DFT results

| compound | symmetry | experiment | theory | result |
|---|---|---|---|---|
| CuCr₂O₇·2H₂O | P2₁/c | - | r2SCAN+U+rVV10 | saturation magnetisation μ_0M_s 0.069 T |
| LuFe₄B (lutetium iron boride) | P6/mmm | saturation moment per atom 0.87 μB (CeCo4B type, 4.2 K) | r2SCAN meta-GGA | saturation magnetisation μ_0M_s 1.28 T; spin polarization at E_F -6 % |
| RbNa₂NpI₆ (rubidium sodium neptunium iodide) | R3 | - | r2SCAN+U | saturation magnetisation μ_0M_s 0.11 T |
| Ba₂PuO₁₀As₂ | C2/m | - | r2SCAN+U | saturation magnetisation μ_0M_s 0.093 T |